First-principles data

We ran DFT-PBEsol on randomly located carbon interstitial defects (C_i) in orthorhombic Ni2Si (No. 62) (6.2 per 100 lattice sites) and found that its typical C–C NN distance is 4.31 angstrom, its typical nearest-neighbor distance from C to Si is 1.84 angstrom, its typical nearest-neighbor distance from C to Ni is 1.92 angstrom, its typical Si–Si NN distance is 3.03 angstrom, its typical nearest-neighbor distance from Si to Ni is 2.28 angstrom and its typical Ni–Ni NN distance is 2.53 angstrom.